When RbCaCoH6 [F-43m] is calculated with DFT-r2SCAN, the mean net atomic charge of Rb from Bader analysis is 0.74 e, the mean net atomic charge of Ca from Bader analysis is 1.60 e, the mean net atomic charge of Co from Bader analysis is 0.40 e and the mean net atomic charge of H from Bader analysis is -0.46 e.
When Ca2Au3Al4Ge2 [Cmmm] is calculated with DFT-r2SCAN, the mean net atomic charge of Ca from Bader analysis is 1.43 e, the mean net atomic charge of Au from Bader analysis is -2.94 e, the mean net atomic charge of Al from Bader analysis is 1.80 e and the mean net atomic charge of Ge from Bader analysis is -0.62 e.